1. Co$_{13}$Fe$_3$ (Amm2): MACE-MPA-0 (machine-learned potential) bulk elastic modulus 163 GPa
2. Li$_2$InBS$_4$ (Fmm2): PET-MAD-S 1.6 (machine-learned potential) volume per atom 18.5 A^3/atom